Formula & Theory & Shortest Mo-Si distance (adsorbate Mo, surface Si) [Å] & Shortest Mo_ads–Mo_surf distance [Å] & Shortest Br-Mo distance (adsorbate Br, surface Mo) [Å] & Shortest O-Mo distance (adsorbate O, surface Mo) [Å] & Mo–Br bond length in the adsorbate [Å] & Mo–O bond length in the adsorbate [Å] \\
\hline
MoOBr on (110)-oriented tetragonal MoSi2 with a mixed Mo/Si terminating layer & rev-vdW-DF2 & 2.37 & 2.83 & 2.74 & 2.07 & 2.54 & 1.80 \\